Within DFT-LDA, a 2D form of ordered GaSe0.5S0.5 (two monolayers stacked with a 180° twist, selenium above sulfur) (remark: doubtful) is found to have an electron affinity (EA) of 4.3 eV.